Simulation summary

Crystal & Symmetry & System & Theory & Remark & Mean electron effective mass [m_e] \\
\hline
monoclinic GaAl$_{3}$As$_{3}$Sb & Cm & +1.5% shear strain between [001] and [010] & PBE+D3(BJ) & doubtful & 0.28 \\
orthorhombic HfMoO$_{5}$ & Pmn2$_{1}$ & +2.4% uniaxial strain along [010] & PBE & - & 1.22 \\
VSeTe & - & nanosheet & r2SCAN+rVV10 & - & 0.79 \\
tetragonal CaO$_{2}$ & I4/mmm & - & GLLB-SC & - & 1.74 \\
orthorhombic CdSnMgO$_{3}$ & Pmm2 & at 12 GPa & r²SCAN & - & 0.21 \\
monoclinic LiGaSiO$_{4}$ & C2/m & - & LDA & - & 0.42 \\
ilmenite-type MgSnO3 & R-3 & at 2.5 GPa & PBE & - & 0.27 \\
cubic perovskite BaZrO$_{3}$ & - & - & r²SCAN & - & 0.51 \\